First-principles data

* tetragonal HfAsSb (P4/nmm): PET-MAD-S 1.6 (machine-learned potential) volume 22.0 Å³/atom
* stannite Cu2CdSnS4 (I-42m), +1.2% uniaxial strain along [001]: GGA-PBEsol volume 20.7 Å³/atom